spinel Fe2GeO4, start: HSE06; spin-polarised G0W0@HSE06 (with r2SCAN+U's spin-orbit coupling added); SOC-corrected G₀W₀ bandgap (HSE06 starting point) 2.55 eV; conduction band edge spin splitting (HSE06+G0W0 with SOC) 0.00 eV; E(lowest empty d) − E_CBM (G₀W₀/HSE06 + SOC) 1.33 eV